Calculated properties

PBE predicts that HfReBN (Cmcm) has a calculated density of 14.78 g/cm³, an energy relative to competing phases of 137 meV per atom, a cohesive energy E_c of 7.33 eV/atom and a DOS(E_F) of 0.29 per eV per atom.

r2SCAN+rVV10 gives NaI·H2O (Pmma) a calculated density of 3.05 g/cm³, an energy relative to competing phases of 2 meV per atom and a cohesive energy E_c of 3.25 eV/atom.